DFT results

Formula & Symmetry & System & Method & Remark & Result & expt. \\
\hline
intermetallic CaHfPt$_2$ & P4/mmm & - & GGA-PBEsol & - & Θ$_D$ (elastic) 224.1 K & - \\
tantalum selenide (Ta$_3$Se) & Pm$\bar{3}$n & - & MS-PBEl & - & calculated E$_g$ 0.0 eV & - \\
Sc$_2$Se$_2$Te & Immm & - & LDA & - & G$_H$ 34.02 GPa; VRH-averaged elastic modulus E 83.44 GPa; polycrystalline Poisson's ratio ν (Hill average) 0.226; polycrystalline longitudinal sound velocity 4.392 km/s; polycrystalline transverse sound velocity 2.612 km/s & - \\
barium strontium oxide (BaSr$_5$O$_6$) & P$\bar{6}$2m & - & HSE & doubtful: it includes the strain energy of another functional's geometry & ΔE$_{mix}$ vs. P63/mmc BaO and P63/mmc SrO 11.53 meV atom⁻¹ & - \\
GeO$_2$ & I$\bar{4}$2d & - & HSE & - & calculated E$_g$ 5.8 eV & GeO2 (rutile, P42/mnm): band gap = 4.68 eV \\
ZrS2 & P63mc & +3% uniaxial strain along [11-20] & MGGAC & - & calculated E$_g$ 1.7 eV & unstrained ZrS2 (C6, P-3m1): band gap = 1.68 eV (indirect) \\
Zn$_4$CdSe$_3$Te$_2$ & R3m & - & PET-MAD-S 1.6 (machine-learned potential) & - & ΔH$_f$ -0.7 eV per atom & - \\
cesium lithium gallium fluoride (Cs$_2$LiGaF$_6$) & Fm$\bar{3}$m & - & GGA-PBEsol & - & ΔH$_f$ -2.8 eV per atom & - \\
Mg5Zn & P-62m & - & LDA & - & ΔH$_f$ 0.0 eV per atom & - \\
hexagonal GaInO$_3$ & P6$_3$/mmc & uniaxial strain ∥ [11$\bar{2}$0]: -1.5% & LDA & - & strain energy 1.464 meV atom⁻¹; applied uniaxial stress (σ > 0 for tension) -2.773 GPa & - \\
cesium thallium indium oxide (Cs$_3$Tl$_2$InO$_6$) & C2/m & - & MACE-MPA-0+D3(BJ) (machine-learned potential) & - & G$_H$ 29.91 GPa; VRH-averaged elastic modulus E 79.51 GPa; largest normal-mode wavenumber at the simulation cell's Brillouin-zone center 402.6 1/cm; ΔE$_{mix}$ vs. R$\bar{3}$m CsTlO$_2$ and R$\bar{3}$m CsInO$_2$ -3.894 meV atom⁻¹; polycrystalline Poisson's ratio ν (Hill average) 0.329; polycrystalline longitudinal sound velocity 3.882 km/s & - \\
intermetallic PdMgSn & F$\bar{4}$3m & - & HSE03 & - & calculated E$_g$ 0.0 eV & - \\
InNb$_4$C$_2$P & P$\bar{6}$m2 & - & TM & - & mean atomic volume 15 Å³/atom & - \\
half-Heusler LuNiSb & F-43m & - & HSE & - & calculated E$_g$ 0.4 eV & - \\
AlBP2 & P3m1 & at 1.5 GPa & GGA-PBEsol & - & calculated minimum direct energy gap 1.253 eV & - \\
YRh3Al2 & P6/mmm & - & GGA-PBEsol & - & elastic constant C$_{33}$ 289.1 GPa; elastic constant C$_{44}$ 79.80 GPa; directionally averaged bare plasma frequency 4.940 eV; ħω_p,ab 2.939 eV; intraband plasma energy for polarisation parallel to the c axis 7.478 eV; ⟨ρλ⟩ (orientational average) 12.18 10⁻¹⁶ Ω m² & - \\